With r2SCAN, we obtain for Zr2InN [P63/mmc] a lowest principal value of ρe-ph at room temperature from r2SCAN with any correction for spin-orbit interaction of 30.47 μΩ·cm.
With r2SCAN+rVV10, we obtain for gamma-BaAlF5 [P21] a total magnetic moment per atom of 0.00 μB per atom.
Calculations on the (010) surface of strontium tetraborate [Pmn21, #31] with r2SCAN yield an ionization potential of 6.32 eV.
Calculations on LiTl4F5 [I4/m, #87] with r2SCAN+rVV10 yield an elastic shear modulus of 15 GPa and a Young's modulus E of 39 GPa.
With r2SCAN+U, we obtain for AgCrO4 [P-1, #2] a MFP above which phonons contribute half of κL at room temperature from the Boltzmann transport equation with r²SCAN+U of 12.4 nm and a r2SCAN+U BTE 4ph share of heat-carrying phonon scattering at room temperature of 22.2 %.
With r2SCAN+U, with HSE06's ε∞, we obtain for MgNiGe2O6 [R3] a static relative permittivity of 10.1.
With r2SCAN, we obtain for Rh5Ge3 [Pbam, #55] a crystal density of 10.72 g/cm³, a formation energy ΔEcp relative to the most competing phases of 25 meV per atom, a cohesive energy Ec of 5.33 eV per atom and a density of states at the Fermi level of 0.61 per eV per atom. Experimentally, it has a density of 10.6 g/cm³ (experimental, not X-ray).
Calculations on AgIn3P2Se2 [P-4m2, #115] with G0W0 with spin-orbit coupling yield a calculated Eg of 0.84 eV.
Calculations on CaW2B6 [Immm, #71] with PBEsol yield a cell volume per atom of 10.3 Å³/atom.
Calculations on Bi4GaTe7 [P-3m1, #164] with r2SCAN+rVV10, for the best-conducting or the mean polarisation (remark: above a zero of ε1 at 0.19 eV that is too damped to count) yield a lowest plasmon energy for the most conductive or the average polarisation of 16.33 eV.
With r2SCAN, of the electrons alone, at long wavelengths, we obtain for MgHfO3 [R3c] a birefringence Δn of 0.026 and an index of refraction of 1.959.
Calculations on RaCu(AsO4)F [P212121, #19] with r2SCAN+U yield a formation energy of -2.13 eV per atom.
With HSE06+D3, we obtain for InSnTe [R-3m, #166] (temperature: 300) a c-axis lattice thermal conductivity at room temperature from the Boltzmann transport equation with HSE06 of 1.74 W/(m K).
Calculations on Cu2HgO4 [P-1, #2] with r2SCAN yield a cell volume per atom of 13.2 Å³/atom.
With r2SCAN with independent particles and HSE06's gap, where absorption reaches 1 per μm, we obtain for LiMgAlMo3O12 [R-3] (remark: by direct transitions alone, 0.12 eV above the indirect gap) an absorption onset (α = 1 μm⁻¹) of 5.62 eV.
With r2SCAN, we obtain for SrCoRuO5 [C2/c, #15] a largest atom-resolved magnetic moment of 2.59 μ_B and a μ0M of 0.11 T.
Calculations on HfNbInC [P-6m2, #187] (spin-orbit: if heavy) with the Boltzmann equation for a metal (on r2SCAN's electron-phonon coupling, with PBEsol's spin-orbit correction) yield a phonon contribution to the electrical resistivity at room temperature at the r2SCAN level, with any spin-orbit coupling (SOC) correction included of 35.83 μΩ·cm, an electrical resistivity due to phonon scattering at room temperature along the least resistive direction of 29.86 μΩ·cm, a resistivity anisotropy ρ_max/ρ_min of 2.00, a r2SCAN electron mean free path at room temperature, including any spin-orbit correction of 7.8 nm, a τ_Drude (300 K, r2SCAN, SOC-corrected where applicable) of 14.2 fs and a r2SCAN resistivity of a square wire of width 8 nm at room temperature, including any spin-orbit correction of 51.4 μΩ·cm.
Calculations on Y3NiGe2 [Pnma, #62] with r2SCAN+rVV10 yield a compression modulus of 84 GPa.
Calculations on Sr2InNbO6 [P21/c] with Boltzmann equation in the hybrid HSE06 yield a relative weight of the Wigner coherence term in κ_lat at room temperature (BTE with the HSE06 hybrid functional) of 14.16 %, a ratio of maximum to minimum directional lattice thermal conductivity at room temperature from the Boltzmann transport equation with HSE06 of 1.09, a lattice contribution to the thermal conductivity at room temperature, minimized over direction (Boltzmann equation, HSE06 hybrid functional) of 3.50 W/(m K), a mean relative phonon linewidth at room temperature (BTE, HSE06) of 3.15 % and a HSE06 lattice thermal conductivity κ_lat at room temperature, averaged over x, y and z of 3.66 W/(m K).
Calculations on the (111) surface of lutetium disilicide [Cmcm, #63] with r2SCAN yield an E_surf of 0.81 J/m².
With r2SCAN, we obtain for the (013) surface of Ho2Ni2Al [Immm, #71] (spin-restricted) an E_surf of 1.46 J/m².
Calculations on the (221) surface of Ca3SnH2 [Cmcm, #63] with r2SCAN yield an ionization potential of 3.23 eV.
Calculations on manganese gallate [Imma, #74] with HSE06 yield a MFP below which phonons contribute 50% of κ_lat at room temperature (HSE06, BTE) of 121.9 nm and a 4-phonon scattering normalised by total scattering for heat-transporting modes at room temperature (phonon Boltzmann equation, HSE06 hybrid DFT) of 5.5 %.
With r2SCANh, we obtain for FeVSbO6 [P42nm] a formation energy of -2.02 eV per atom.
With HSE06, we obtain for cadmium indium sulfide [Fd-3m, #227] a calculated Eg of 2.22 eV. When it is measured, the band gap is 2.3 eV (spinel).
With HSE06, we obtain for BaRuO4 [I41/a, #88] a calculated smallest valence-to-conduction band separation at the same k-point of 2.36 eV.
Calculations on beta-magnesium arsenide with r2SCANh yield an electronic contribution to the dielectric constant of 8.51, a min ω_opt(Γ) of 114 cm-1 and a max. Gamma-point phonon frequency (incl. LO/TO splitting) of 331 cm-1.
Calculations on Y2ZnS4 [Pnma, #62] with r2SCAN yield a cell volume per atom of 24.0 Å³/atom.
Calculations on chalcopyrite cadmium tin phosphide with AMSET without the carriers' screening of phonons (r2SCAN's bands fitted to HSE06's, with spin-orbit coupling) yield an AMSET hole drift mobility at T = 600 K of 65 cm²/(V s), a peak thermoelectric power factor (PF) for holes calculated with AMSET at 600 K of 41.6 μW/(cm K²), an AMSET-predicted Seebeck coefficient α at nh = 10¹⁹ cm⁻³ and T = 600 K of 400 μV/K, a peak p-type ZT at 600 K with an assumed lattice thermal conductivity of 1.01, a hole mobility μh at 600 K along the second-highest-mobility axis (AMSET) of 61 cm²/(V s) and a 1/τ_POP (holes, pure crystal, 600 K) of 48.7 per ps.
Calculations on Sc3ReO [R-3c, #167] with r2SCAN, for the best-conducting or the mean polarisation (remark: above a zero of ε1 at 0.75 eV that is too damped to count) yield a lowest plasmon energy for the most conductive or the average polarisation of 8.60 eV.
Calculations on the (011) surface of WMo2O6 [P21/c] with r2SCAN yield an E_vac − EF of 4.90 eV.
Calculations on the (211) surface of Ho3InN [Pm-3m] with r2SCAN yield an E_surf of 1.51 J/m².